1. rock-salt ZrC [Fm-3m], neutral Zr vacancy, 32-atom cell, C-rich: PET-MAD-S 1.6 (machine-learned potential) defect formation energy 6.95 eV
2. As1 Ga1 In2 P2 [P3m1], V_Ga^0, 24-atom cell, from the pure elements: DFT (PBEsol) (remark: doubtful: it includes the strain energy of another functional's geometry) defect formation energy 3.19 eV